rutile-phase TiO2 containing 2 Al in place of Ti and 1 vacant O site per 16 formula units, coherent epitaxial (101) film on SnO2, most stable of the arrangements tested, P1 structure, in the ideal rutile frame by r²SCAN+rVV10 (remark: not checked against measurements; the rutile cell can't hold a distortion that may lower it; for one orientation of the dopants) => lattice constant a 4.730 Å, lattice constant b 4.747 Å, lattice constant c 2.919 Å, volume per formula unit 32.68 Å³, largest deviation of a cell angle from 90° 3.9 degrees
N at the Cu/TiN coincidence interface (Cu(111) ∥ TiN(111), N-terminated), area per solute 0.66 nm², supercell with 4:3 surface cells, rotation angle 30°, in-plane strains in TiN of -2.4% and -2.4% by r2SCAN (remark: this method missed its lab check; an idealized interface, with no sites tried inside the TiN) => Rice-Wang change in the work of separation per solute atom (negative if embrittling) (solute on the Cu fracture surface) -0.63 eV, change in the work of separation per area (solute on the Cu fracture surface) -0.15 J/m²
one extra Al atom in 7% F fluorosilicate glass (SiOF), averaged over the lowest-energy site in each cell by r²SCAN+rVV10 on r²SCAN geometries (remark: not checked against measurements; the glass is a bond-switching model) => transition level above valence band (+3/+1) 1.77 eV, transition level above valence band (+1/0) 3.97 eV
α-cristobalite SiO2 (101) with silanol number αOH = 4.9 nm⁻² (single silanols), N atom (in C7H10HfN; bonded to 2 C and Hf; accepting an H bond from O) of the adsorbed product of the step O-Hf(C5H5)(NMe2)2* → O-Hf(C5H5)(NMeCH2)* + HNMe2 (earlier: HfCp(NMe2)3 binds at O-H and loses NMe2 as HNMe2), areal coverage of 0.61 per square nanometer by r²SCAN on r²SCAN+rVV10 geometries (remark: the product may have lower forms) => Bader charge of N (ground state) -1.31 e, Bader charge of N (with the core hole, counting its charge) -1.20 e, adsorbate's gain of Bader electrons with the core hole (which overstates the charge transfer) 0.18
adsorbed Pt atom (Pt_ad) on free-standing monolayer 1T-PtSe2 by rev-vdW-DF2 => most stable charge with Fermi level in mid gap 0.00 e
fluorine at the Σ5 (210)[001] symmetric tilt grain boundary in fcc copper, area per solute atom of 0.86 nm² by r2SCAN (remark: this method missed its lab check) => segregation energy from a substitutional site in bulk Cu (negative if bound) (most stable site) -1.12 eV
bare Ru(0001), reaction tBuCOOH → C5H9O2* + H* (by C-H scission; tBuCOOH = pivalic acid), 1.01 nm² cell by r²SCAN+rVV10 (remark: this method missed its lab check on barriers) => activation barrier (from the adsorbed state) 0.87 eV, transition-state energy (relative to the separated reactants) -0.41 eV
gas-phase dissociative ionization e⁻ + GaF3(NHMe2) → GaF3⁺ + HNMe2 + 2 e⁻ by r²SCAN-D4//ωB97X-D3(BJ) (remark: not checked against measurements) => thermochemical threshold energy at 0 K 15.34 eV
yttrium scandate (Pnma, #62) by DD-PBE0 on r²SCAN+rVV10 geometries => computed band gap 6.7 eV; vs measured: YScO3 (phase not stated): band gap = 5.8 eV (film, co-sputtered on Ge)
gaseous SnEt4, name: tetraethyltin by binary-encounter-Bethe (BEB) theory on Hartree-Fock orbitals with an ωB97M-V threshold (remark: not checked against measurements) => peak total electron-impact ionization cross section 27.1 Å², electron energy at the peak of the ionization cross section 70 eV
Si(100)-(2×1) with one Si–NH2 and one Si–H per dimer and all Si–NH2 sites along the same edge of the row, (dimethylamino)trimethylsilane adsorbed, simulation cell cross-section 1.18 nm² by transition-state theory on r²SCAN+rVV10 (remark: not checked against measurements) => log10 of the rate constant of molecular desorption in s⁻¹ (150 °C) 12.0
amorphous In-Ga oxide (In:Ga = 1:1), In atom (with a share of the trapped electrons; neighbours O at 2.18, 2.22, 2.34, 2.35 and 2.51 Å; nearest metal Ga at 3.11 Å; 2.2 Å from the defect) at an O vacancy holding one H (charge -1; as H on metal; the missing O was bonded to 1 In and 2 Ga; nearest metals Ga at 1.9 Å, Ga at 2.0 Å, In at 2.2 Å, In at 3.1 Å and Ga at 3.2 Å) by r2SCAN (remark: a learned potential made the glass; it may ionize in a larger cell; metals trap two of the electrons, and in HSE06 such forms are almost never as stable as charge +1) => gain of s electrons in the atom's sphere (relative to the same atom without the defect) 0.15